Computed values

orthorhombic Zn2SbAs [P2_12_12_1], temperature: 300
functional: r²SCAN+rVV10
lattice thermal conductivity κ_L in the c direction at 300 K from the phonon BTE with the r2SCAN functional: 2.19 W/m-K

rhombohedral HgTiO3 [R-3]
functional: TASK
calculated band-gap energy: 2.5 eV

PrFeN2 [Cmcm]
functional: DFT-HSE06
remark: 4f levels left out
calculated minimum vertical gap between the valence and conduction bands: 0.85 eV

tetragonal Ba6Gd2Te3O18 [I4/mmm]
functional: DFT-r2SCAN
G: 59 GPa
Young's modulus E: 151 GPa